Compound  System  Functional  Remark  Isotropic 73Ge hyperfine parameter at the most spin-polarized atom in charge state -1 [MHz]
interstitial O near the interface of GeO2 on Ge(001)  1.2 Å into the Ge from interface 1, bonded to 2 Ge at charge 0, bonded to 2 Ge at charge -2  DFT-HSE06  one site in one model; its rebonding leaves an atom further out short of a bond; its depth differs with its charge; this method missed its lab check  -251.6